r2SCAN meta-GGA predicts that the neutral Si vacancy (V$_\text{Si}$) (site 4 of 7) in Ta$_{2}$W$_{2}$GeSi$_{7}$ (Cm) (supercell size: 36 atoms, reference: pure elements) has an energy of formation of 2.5 eV. PET-OMat-S (machine-learned potential) predicts that the neutral Mn vacancy (Vac$_\text{Mn}$) in VMnB$_{4}$ (Pmmm) (supercell size: 24 atoms, reference: pure elements) has an energy of formation of 1.3 eV. PET-MAD-S 1.6 (machine-learned potential) predicts that the neutral Si vacancy (V$_\text{Si}$) (site 2 of 2) in Si$_{6}$Sn$_{3}$GeC$_{2}$ (P3) (supercell size: 36 atoms, reference: pure elements) has an energy of formation of 3.0 eV. DFT (PBE) predicts that the neutral Y vacancy (V$_\text{Y}$) in cubic Laves phase YAl$_{2}$ (yttrium-rich, 24 atoms/cell) (remark: doubtful: it includes the strain energy of another functional's geometry) has an energy of formation of 2.0 eV. revTPSS predicts that the neutral As vacancy (V$_\text{As}$) (next to 4 In) in In$_{2}$AlAs$_{3}$ (I-4m2) (supercell size: 30 atoms, reference: pure elements) (remark: doubtful: it includes the strain energy of another functional's geometry) has an energy of formation of 2.1 eV. DFT (PBEsol) predicts that the neutral Se vacancy (V$_\text{Se}$) in GeSc$_{2}$SeTe$_{3}$ (Imm2) (supercell size: 35 atoms, reference: pure elements) (remark: doubtful) has an energy of formation of 2.5 eV. PET-OMat-S+D3(BJ) (machine-learned potential) gives a neutral S interstitial in GaS (R-3m) (under +2.4% of biaxial strain in the (0001) plane, 52-atom cell, S-rich) an energy of formation of 1.3 eV. r2SCAN+rVV10 gives a neutral Ge interstitial in ScInSiGeO7 (P1) (33-atom cell, from the pure elements) an energy of formation of 4.1 eV. r2SCAN meta-GGA predicts that a neutral B interstitial (B$_\text{i}$) in Pd$_{6}$AlBBi (P-6) (supercell size: 27 atoms, reference: pure elements) has an energy of formation of 0.4 eV. AM05 gives a neutral Ge vacancy (site 8 of 9) in SnGe9 (Cm) (30-atom cell, Sn-rich) an energy of formation of 2.4 eV. r2SCAN meta-GGA predicts that neutral N on the C site (N$_\text{C}$) in Nb$_{2}$CN (Imm2) (supercell size: 32 atoms, reference: pure elements) has an energy of formation of -2.1 eV. r2SCAN meta-GGA gives the neutral vanadium vacancy (Vac$_\text{V}$) (5-fold site) in V$_{2}$O$_{5}$ (Pnma) (oxygen-rich, 28 atoms/cell) (remark: doubtful: it includes the strain energy of another functional's geometry) an energy of formation of 4.2 eV.